HfPtPdAg (space group I4̄m2) was studied in PET-OMAD-S (machine-learned potential), where its heat of formation equals -0.71 eV/atom.
La₂PtS (space group R3̄m) was studied in DFT-r2SCAN, where its heat of formation equals -1.79 eV/atom.
Within DFT-r2SCAN, BeCdHgSe₃ (space group P3m1) is found to have a heat of formation of -0.54 eV/atom.
MoAs₂ (space group C2/m) (C2 starting geometry) was studied in PET-OMAD-S (machine-learned potential), where its heat of formation equals -0.32 eV/atom.